DFT results

Compound; Symmetry; Case; Theory; Remark; Initial-state Y 3d core-level binding energy shift relative to the pristine crystal for an atom 2.6 Å from the defect center [eV]; Initial-state Y 3d BE shift vs. pristine bulk (one atom at 2.7 Å from the defect center, lower-valued of 2 distinct environments there) [eV]; Y 3d BE shift vs. defect-free bulk in the initial-state approximation (single atom 2.7 Å from the defect centre, higher-valued of 2 environments at this distance) [eV]; Initial-state Y 3d core-level binding energy shift relative to the pristine crystal for an atom 4.1 Å from the defect center [eV]; Initial-state Y 3d core-level binding energy shift relative to the pristine crystal for an atom 4.4 Å from the defect center [eV]
cubic Y2O3; Ia-3; F on O's site next to Si on Y's site, charge +2, on the Y site with 6 O at 2.25 to 2.33 Å; r²SCAN; such values missed their lab check, which had only other elements; 0.80; 0.86; 1.01; 0.83; 0.83